DFT results

According to r2SCAN meta-GGA, the Hf-V-Al compound Hf<sub>2</sub>V<sub>3</sub>Al (space group R-3m, #166) has a Hf 5d partial density of states at the Fermi level per eV per Hf atom of 1.04, a V 3d partial density of states at the Fermi level per eV per V atom of 1.00 and an Al 3p partial density of states at the Fermi level per eV per Al atom of 0.19.

According to r2SCAN meta-GGA, PdInTe (space group F-43m) has a Pd 4d partial density of states at the Fermi level per eV per Pd atom of 0.29, an In 5s partial density of states at the Fermi level per eV per In atom of 0.27, an In 5p partial density of states at the Fermi level per eV per In atom of 0.24, a Te 5s partial density of states at the Fermi level per eV per Te atom of 0.090 and a Te 5p partial density of states at the Fermi level per eV per Te atom of 0.42.

According to r2SCAN meta-GGA, MgPd3Ag (space group C2/c) has a Pd 4d partial density of states at the Fermi level per eV per Pd atom of 0.28 and an Ag 4d partial density of states at the Fermi level per eV per Ag atom of 0.063.

According to r2SCAN+rVV10, the rubidium protactinium plutonium sulfide Rb<sub>3</sub>PaPu<sub>2</sub>S<sub>6</sub> (space group C2/m, #12) has a Pa 6d partial density of states at the Fermi level per eV per Pa atom of 0.32, a Pa 5f partial density of states at the Fermi level per eV per Pa atom of 0.73, a Pu 6d partial density of states at the Fermi level per eV per Pu atom of 0.19, a Pu 5f partial density of states at the Fermi level per eV per Pu atom of 3.01 and a S 3p partial density of states at the Fermi level per eV per S atom of 0.025.

According to r2SCAN meta-GGA, Y<sub>3</sub>O<sub>2</sub>N (space group Pnma, #62) has an Y 4d partial density of states at the Fermi level per eV per Y atom of 0.46, an O 2p partial density of states at the Fermi level per eV per O atom of 0.054 and a N 2p partial density of states at the Fermi level per eV per N atom of 0.066.

According to r2SCAN meta-GGA, SrCaZn2In2 (space group P-3m1) has a Sr 4d partial density of states at the Fermi level per eV per Sr atom of 0.39, a Ca 3d partial density of states at the Fermi level per eV per Ca atom of 0.28, a Zn 3d partial density of states at the Fermi level per eV per Zn atom of 0.007, an In 5s partial density of states at the Fermi level per eV per In atom of 0.015 and an In 5p partial density of states at the Fermi level per eV per In atom of 0.41.

At the r2SCAN meta-GGA level, the Y-Sc-Pt compound YScPt (space group P-62m, #189) shows an Y 4d partial density of states at the Fermi level per eV per Y atom of 0.99, a Sc 3d partial density of states at the Fermi level per eV per Sc atom of 1.17 and a Pt 5d partial density of states at the Fermi level per eV per Pt atom of 0.15.

At the r2SCAN meta-GGA level, the hafnium iridium silicide HfIr<sub>6</sub>Si<sub>4</sub> (space group P-6m2, #187) shows a Hf 5d partial density of states at the Fermi level per eV per Hf atom of 0.40, an Ir 5d partial density of states at the Fermi level per eV per Ir atom of 0.56 and a Si 3p partial density of states at the Fermi level per eV per Si atom of 0.12.

According to r2SCAN meta-GGA, the scandium nickel germanide Sc<sub>5</sub>Ni<sub>2</sub>Ge (space group I4/mcm, #140) has a Sc 3d partial density of states at the Fermi level per eV per Sc atom of 1.09, a Ni 3d partial density of states at the Fermi level per eV per Ni atom of 0.32, a Ge 4s partial density of states at the Fermi level per eV per Ge atom of 0.010 and a Ge 4p partial density of states at the Fermi level per eV per Ge atom of 0.22.

According to r2SCAN meta-GGA, the rubidium manganese ruthenium arsenide RbMnRuAs<sub>2</sub> (space group I-4m2, #119) has a Mn 3d partial density of states at the Fermi level per eV per Mn atom of 0.73, a Ru 4d partial density of states at the Fermi level per eV per Ru atom of 0.95, an As 4s partial density of states at the Fermi level per eV per As atom of 0.010 and an As 4p partial density of states at the Fermi level per eV per As atom of 0.37.

At the r2SCAN meta-GGA level, BiIrS2 (space group R-3m) shows a Bi 6s partial density of states at the Fermi level per eV per Bi atom of 0.032, a Bi 6p partial density of states at the Fermi level per eV per Bi atom of 0.42, an Ir 5d partial density of states at the Fermi level per eV per Ir atom of 0.091 and a S 3p partial density of states at the Fermi level per eV per S atom of 0.044.

At the r2SCAN+rVV10 level, La2Tc2Br (space group P63/mmc) shows a La 5d partial density of states at the Fermi level per eV per La atom of 0.55, a La 4f partial density of states at the Fermi level per eV per La atom of 0.045, a Tc 4d partial density of states at the Fermi level per eV per Tc atom of 0.34 and a Br 4p partial density of states at the Fermi level per eV per Br atom of 0.018.